Compound  Case  Theory  Remark  Result
a-InGaZnO (In:Ga:Zn = 1:1:4)  Zn atom (bonded to 4 O at 1.91 to 2.07 Å), melt-quench model no. 4, without defects  r²SCAN with semicore states  such values missed their lab check; a learned potential made the glass  ⁶⁷Zn NQCC (C_Q) 24.1 MHz
gallium zinc oxide (amorphous, 2 Ga per 1 Zn)  Zn atom (bonded to 4 O at 1.93 to 2.05 Å), melt-quench model no. 1, without defects  r²SCAN with semicore states  such values missed their lab check; a learned potential made the glass  ⁶⁷Zn NQCC (C_Q) -26.8 MHz
InGaZnO4 in a low-density amorphous state at 4.75 g/cm³  Zn atom (bonded to 3 O at 1.80 to 1.97 Å), melt-quench model no. 6, without defects  HSE06 on r²SCAN geometries  such values missed their lab check; a learned potential made the glass  ⁶⁷Zn NQCC (C_Q) 53.0 MHz
a-InGaZnO (In:Ga:Zn = 1:1:2)  Zn atom (bonded to 4 O at 1.94 to 2.16 Å), melt-quench model no. 4, without defects  HSE06 on r²SCAN geometries  such values missed their lab check; a learned potential made the glass  ⁶⁷Zn NQCC (C_Q) 22.4 MHz
a-InGaZnO (In:Ga:Zn = 4:2:3)  Zn atom (neighbours O at 1.88, 1.96, 1.97 and 2.02 Å; nearest metal Zn at 2.98 Å; 2.59 Å from the defect) at interstitial H (charge +1; as a hydroxyl; nearest metals Zn at 2.4 Å, In at 2.5 Å, Zn at 2.6 Å, In at 2.7 Å and Ga at 3.0 Å)  LAK on r²SCAN geometries  such values missed their lab check; a learned potential made the glass  ⁶⁷Zn NQCC (C_Q) -17.0 MHz; η (EFG) 0.46
indium zinc oxide (amorphous, 1 In per 1 Zn)  Zn atom (bonded to 4 O; 3.94 Å from the defect) at an O vacancy (charge +2; the missing O was bonded to 3 In and 1 Zn; nearest metals Zn at 2.1 Å, In at 2.2 Å, In at 2.5 Å, In at 2.7 Å and Zn at 3.4 Å)  LAK on r²SCAN geometries  such values missed their lab check; a learned potential made the glass  ⁶⁷Zn NQCC (C_Q) -7.5 MHz
gallium zinc oxide (amorphous, 1 Ga per 5 Zn)  Zn atom (bonded to 4 O; 2.71 Å from the defect) at an O vacancy holding one H (charge +1; as H on metal; the missing O was bonded to 4 Zn; nearest metals Zn at 1.8 Å, Zn at 1.9 Å, Zn at 1.9 Å, Zn at 2.7 Å and Ga at 3.8 Å)  HSE06 on r²SCAN geometries  such values missed their lab check; a learned potential made the glass  ⁶⁷Zn NQCC (C_Q) 35.1 MHz
a-InGaZnO (In:Ga:Zn = 5:1:6)  Zn atom (bonded to 4 O; 3.37 Å from the defect) at interstitial H (charge -1; as a hydroxyl; nearest metals Zn at 2.4 Å, In at 2.6 Å, In at 2.8 Å, In at 2.9 Å and In at 3.1 Å)  LAK on r²SCAN geometries  such values missed their lab check; a learned potential made the glass; metals trap two of the electrons, and in HSE06 such forms are almost never as stable as charge +1; includes a lasting rearrangement of the glass  ⁶⁷Zn NQCC (C_Q) 22.4 MHz
a-InGaZnO (In:Ga:Zn = 1:3:6)  Zn atom (bonded to 4 O; to 5 O without the defect; 3.29 Å from the defect) at an O vacancy (charge +2; the missing O was bonded to 1 Ga and 3 Zn; nearest metals Ga at 2.1 Å, Zn at 2.4 Å, Zn at 2.4 Å, Zn at 2.6 Å and Zn at 2.9 Å)  LAK on r²SCAN geometries  such values missed their lab check; a learned potential made the glass; includes a lasting rearrangement of the glass  ⁶⁷Zn NQCC (C_Q) 5.5 MHz
a-InGaZnO (In:Ga:Zn = 5:1:3)  Zn atom (bonded to 4 O; to 5 O without the defect; 3.11 Å from the defect) at interstitial H (charge -1; as H on metal; nearest metals Zn at 1.7 Å, In at 1.8 Å, Zn at 2.6 Å, Zn at 3.1 Å and Ga at 3.2 Å)  LAK on r²SCAN geometries  such values missed their lab check; a learned potential made the glass; usually not the lowest form at this charge  ⁶⁷Zn NQCC (C_Q) -18.5 MHz
a-InGaZnO (In:Ga:Zn = 3:1:2)  Zn atom (bonded to 4 O at 1.93 to 2.00 Å), melt-quench model no. 1, without defects  DFT-r2SCAN  such values missed their lab check; a learned potential made the glass  ⁶⁷Zn NQCC (C_Q) 21.7 MHz; η (EFG) 0.51
a-InGaZnO (In:Ga:Zn = 1:3:2)  Zn atom (bonded to 4 O; 2.56 Å from the defect) at interstitial H (charge -1; as a hydroxyl; nearest metals Zn at 2.6 Å, Ga at 2.6 Å, Ga at 2.7 Å, In at 3.3 Å and In at 3.3 Å)  LAK on r²SCAN geometries  such values missed their lab check; a learned potential made the glass; metals trap two of the electrons, and in HSE06 such forms are almost never as stable as charge +1  ⁶⁷Zn NQCC (C_Q) -21.4 MHz
a-InGaZnO (In:Ga:Zn = 4:1:1)  Zn atom (bonded to 4 O; 3.73 Å from the defect) at an O vacancy (charge 0; the missing O was bonded to 1 In, 1 Ga and 2 Zn; nearest metals Ga at 1.6 Å, In at 1.7 Å, Zn at 2.4 Å, Zn at 2.5 Å and Zn at 3.5 Å)  HSE06 on r²SCAN geometries  such values missed their lab check; a learned potential made the glass; the sign means little, as η is near 1  ⁶⁷Zn NQCC (C_Q) -21.9 MHz
indium zinc oxide (amorphous, 1 In per 5 Zn)  Zn atom (bonded to 4 O at 1.93 to 2.04 Å), melt-quench model no. 2, without defects  r²SCAN with semicore states  such values missed their lab check; a learned potential made the glass  ⁶⁷Zn NQCC (C_Q) -15.6 MHz
gallium zinc oxide (amorphous, 1 Ga per 1 Zn)  Zn atom (bonded to 4 O; 3.65 Å from the defect) (the lower in coupling of 2 such) at an O vacancy holding two H (charge +2; as one H on metal and a hydroxyl; the missing O was bonded to 2 Ga and 2 Zn; nearest metals Ga at 1.8 Å, Zn at 2.6 Å, Zn at 2.9 Å, Ga at 3.0 Å and Zn at 3.1 Å)  DFT-r2SCAN  such values missed their lab check; a learned potential made the glass  ⁶⁷Zn NQCC (C_Q) -29.5 MHz; η (EFG) 0.79
indium zinc oxide (amorphous, 1 In per 3 Zn)  Zn atom (bonded to 4 O at 1.93 to 2.10 Å), melt-quench model no. 4, without defects  DFT-r2SCAN  such values missed their lab check; a learned potential made the glass  ⁶⁷Zn NQCC (C_Q) -21.1 MHz; η (EFG) 0.71
a-InGaZnO (In:Ga:Zn = 2:1:2)  Zn atom (bonded to 4 O; 3.39 Å from the defect) at interstitial H (charge +1; as a hydroxyl; nearest metals In at 2.6 Å, In at 2.7 Å, Zn at 2.7 Å, Zn at 2.8 Å and Zn at 3.0 Å)  LAK on r²SCAN geometries  such values missed their lab check; a learned potential made the glass  ⁶⁷Zn NQCC (C_Q) 24.8 MHz